Simulation summary

[DFT-r2SCAN] TiNbN2 in No. 123, +2.4% equibiaxial strain in (110), other strain components zero: average nearest-neighbor distance ⟨dNN⟩ = 2.170 Å, min. Ti–1NN distance = 2.170 Å, longest Ti–X distance (X = first-shell neighbor) = 2.222 Å
[DFT-PBEsol] TaW4 in No. 12, +2.4% equibiaxial strain in (001), other strain components zero: average nearest-neighbor distance ⟨dNN⟩ = 2.756 Å, min. Ta–1NN distance = 2.756 Å, longest Ta–X distance (X = first-shell neighbor) = 2.827 Å
[DFT-PBEsol] NaReO4 in No. 141 (remark: doubtful): average nearest-neighbor distance ⟨dNN⟩ = 1.841 Å
[DFT-PBEsol] PtAgCu2 in No. 166, at the lattice parameters of NiAgCu2: average nearest-neighbor distance ⟨dNN⟩ = 2.582 Å, Pt-site bond length averaged over the 12 nearest neighbours = 2.603 Å